[TASK] InTlF6 (indium thallium fluoride) (space group R-3, #148) (remark: doubtful): directional harmonic mean hole mass ⟨1/m_h*⟩⁻¹ = 2.075 mₑ